Calculated properties

## V6AgSe8 (R-3)
hybrid DFT (HSE06) results
density of states within about 0.4 eV of the Fermi level: 0.372 states/eV per atom

## Ta₂W₉Mo (P3̄m1), ε_biax = -1.6% in the (112̄0) plane
DFT (r2SCAN) results
density of states within about 0.4 eV of the Fermi level: 0.368 states/eV per atom
energy relative to the unstrained cell: 13.92 meV/atom
mean in-plane stress, positive in tension: -8.794 GPa

## Sn₃Ge₂Si₇ (Cm)
DFT (LDA) results
density of states within about 0.4 eV of the Fermi level: 0.112 states/eV per atom

## SnW₂S₈ (P3̄m1)
MS0 results
density of states within about 0.4 eV of the Fermi level: 0.380 states/eV per atom

## CuSn2Zn3O6 (P4mm)
SG4 results
density of states within about 0.4 eV of the Fermi level: 0.320 states/eV per atom

## HfSnSe₂Te₂ (Pm), (001) biaxial strain, ε∥ = -3%, ε⊥ = 0
SCAN results
density of states within about 0.4 eV of the Fermi level: 0.254 states/eV per atom

## CoNiAlSi₂ (Pm)
DFT (LDA) results
density of states within about 0.4 eV of the Fermi level: 0.235 states/eV per atom

## CoNiAl₄O₈ (F4̄3m)
revTPSS results
remark: not the ground state
density of states within about 0.4 eV of the Fermi level: 0.278 states/eV per atom
spin polarisation near the Fermi level: -100 %
largest spin moment on one atom: 2.566 μB

## Al₃SbAs₂ (P3̄m1), P3m1-type order, 17% pairs of dissimilar atoms
DFT (r2SCAN) results
density of states within about 0.4 eV of the Fermi level: 0.281 states/eV per atom
energy relative to the P-3m1 order with 33% unlike pairs: 5.498 meV/atom

## CoPtNi₂Si₄ (Fmm2), I4mm-type order, 100% pairs of dissimilar atoms
LAK results
density of states within about 0.4 eV of the Fermi level: 0.336 states/eV per atom

## Ir₃Pb₇ (Im3̄m), lattice fixed to that of Ir₃Sn₇
WC results
density of states within about 0.4 eV of the Fermi level: 0.455 states/eV per atom

## Fe₂Ge₄SeTe₅ (C2/m)
DFT-PBEsol results
density of states within about 0.4 eV of the Fermi level: 0.583 states/eV per atom
spin polarisation near the Fermi level: -35.53 %
largest spin moment on one atom: 2.769 μB